Calculated properties

G0W0 from r²SCAN predicts that S3Tm2 (P6_3/mcm) (start: r²SCAN) (remark: 4f levels left out) has a lowest direct QP gap from one-shot GW starting from r2SCAN of 2.81 eV and a lowest direct bandgap relative to the fundamental bandgap (one-shot GW from r2SCAN) of 0.00 eV.
G0W0 from r²SCAN predicts that AlNO4 (P6_1) (start: r²SCAN) has a lowest direct QP gap from one-shot GW starting from r2SCAN of 7.95 eV and a lowest direct bandgap relative to the fundamental bandgap (one-shot GW from r2SCAN) of 0.14 eV.
G0W0 from r²SCAN predicts that Al3F20Li6Ta (Cmm2) has a lowest direct QP gap from one-shot GW starting from r2SCAN of 7.37 eV and a lowest direct bandgap relative to the fundamental bandgap (one-shot GW from r2SCAN) of 0.00 eV.
G0W0 from r²SCAN gives o'-O5P2 a lowest direct QP gap from one-shot GW starting from r2SCAN of 9.41 eV and a lowest direct bandgap relative to the fundamental bandgap (one-shot GW from r2SCAN) of 0.00 eV.
G0W0 from r²SCAN predicts that BaHfSe3 (Pnma) (start: r²SCAN) has a lowest direct QP gap from one-shot GW starting from r2SCAN of 1.52 eV and a lowest direct bandgap relative to the fundamental bandgap (one-shot GW from r2SCAN) of 0.00 eV.
G0W0 from r²SCAN gives β-B2O3 (Cmc21) a lowest direct QP gap from one-shot GW starting from r2SCAN of 12.36 eV and a lowest direct bandgap relative to the fundamental bandgap (one-shot GW from r2SCAN) of 0.27 eV.
G0W0 from r²SCAN predicts that Ge7P16Sn (Pm) (start: r²SCAN) has a lowest direct QP gap from one-shot GW starting from r2SCAN of 1.80 eV and a lowest direct bandgap relative to the fundamental bandgap (one-shot GW from r2SCAN) of 0.00 eV.
G0W0 from r²SCAN predicts that F6Hg2Pb (Immm) has a lowest direct QP gap from one-shot GW starting from r2SCAN of 4.90 eV and a lowest direct bandgap relative to the fundamental bandgap (one-shot GW from r2SCAN) of 0.66 eV.
G0W0 from r²SCAN predicts that Li4O5Zr (C2/m) (start: r²SCAN) has a lowest direct QP gap from one-shot GW starting from r2SCAN of 6.35 eV and a lowest direct bandgap relative to the fundamental bandgap (one-shot GW from r2SCAN) of 0.29 eV.
G0W0 from r²SCAN gives Ga2GeO8SiSr (C2/c) a lowest direct QP gap from one-shot GW starting from r2SCAN of 6.68 eV and a lowest direct bandgap relative to the fundamental bandgap (one-shot GW from r2SCAN) of 0.03 eV.
G0W0 from r²SCAN predicts that N3O9Rh (R-3c) has a lowest direct QP gap from one-shot GW starting from r2SCAN of 3.95 eV and a lowest direct bandgap relative to the fundamental bandgap (one-shot GW from r2SCAN) of 0.00 eV.
G0W0 from r²SCAN gives BaF12V2 (Fd-3) (start: r²SCAN) a lowest direct QP gap from one-shot GW starting from r2SCAN of 7.99 eV and a lowest direct bandgap relative to the fundamental bandgap (one-shot GW from r2SCAN) of 0.00 eV.